Calculations on O_P in Ba2MgGa2P4 (space group C2/m) (Wyckoff position 4i (0.48, 0, 0.23), at the chemical potential limit that most favours the defect) with r2SCAN with HSE06 band edges yield a defect formation energy ΔH_D,q (q = +1, E_F = E_V) of 1.23 eV, a defect formation energy ΔH_D,q (q = 0, E_F = E_V) of 2.13 eV and a defect formation energy ΔH_D,q (q = -1, E_F = E_V) of 3.15 eV.

Calculations on neutral V_F in rutile zinc difluoride (F-rich regime) with DFT (r2SCAN) yield an energy of formation of 5.78 eV.